First-principles data

SiHMe3 adsorbed on W(110), with half a layer of O in threefold hollows (2×1), coverage 0.88 per nm², intact; r2SCAN+rVV10; shortest bond from adsorbate H to surface W: 1.95 Å; largest Δr(Si–H) upon adsorption: 0.087 Å; largest Δr(Si–C) upon adsorption: -0.017 Å